Computed values

| compound | space group | system | method | remark | substitutional energy [eV] |
|---|---|---|---|---|---|
| Ti4CoAl3 | Cm | Ir substituting for Co, 1 in 5 | DFT (PBEsol) | - | -1.07 |
| kesterite ZnCu2GeS4 | - | Rh on the Cu site (site 1 of 2), 1 in 10 | DFT (PBEsol) | - | 1.72 |
| NaSe2 | I-42d | Mg substituting for Na (site 1 of 2), 1 in 16 | DFT-LDA | doubtful: it includes the strain energy of another functional's geometry | -0.10 |
| MnFe2Pt2Ni | P2/m | Al substituting for Pt, 1 in 16 | PET-OMat-S (machine-learned potential) | - | -0.48 |
| Zn3Ba4Ge | Pmm2, no. 25 | Sn on the Ge site, 1 in 4 | r²SCAN+D3(BJ) | doubtful: it includes the strain energy of another functional's geometry | -0.21 |
| SnPb4S3Se2 | Imm2, no. 44 | Ag on the Pb site (site 4 of 4), 1 in 12 | r²SCAN+SOC | doubtful: it includes the strain energy of another functional's geometry | 1.13 |
| Al2AsSb | C2/m | Si substituting for Sb, 1 in 18 | r2SCAN meta-GGA | doubtful: it includes the strain energy of another functional's geometry | 0.78 |
| YB4 | P4/mbm, no. 127 | Ca on the Y site, 1 in 8 | PET-OMAD-S (machine-learned potential) | - | 1.09 |
| Al8C3N4 | R-3m, no. 166 | Li on the Al site (next to 1 C and 3 N), 1 in 24 | PET-OMat-S (machine-learned potential) | - | 2.94 |
| Al3GaIn2Sb6 | P1, no. 1 | Pb on the Al site (site 1 of 2), 1 in 9 | DFT-LDA | doubtful: it includes the strain energy of another functional's geometry | 1.14 |
| ZrPbK2Te4 | P2/m, no. 10 | Lu on the Zr site, 1 in 4 | AM05 | doubtful: it includes the strain energy of another functional's geometry | -0.72 |
| TiGeTe4 | Cmc21, no. 36 | Sb on the Te site (site 4 of 4), 1 in 24 | HSE06+D3(BJ) | - | 0.82 |
| AlIn4P4As | Imm2, no. 44 | Sn on the In site (site 3 of 4), 1 in 12 | r²SCAN+D3(BJ)-ATM | - | 1.58 |
| Al3Au2RhZrHf2 | Amm2, no. 38 | Sc on the Zr site, 1 in 4 | r²SCAN+D3(BJ)-ATM | - | -0.13 |
| Ir4Ni | R-3m | Cu substituting for Ni, 1 in 7 | r²SCAN+rVV10 | - | 0.07 |
| Zn4HgSeTe4 | R3m, no. 160 | Al on the Hg site, 1 in 4 | DFT-LDA | doubtful: it includes the strain energy of another functional's geometry | -0.11 |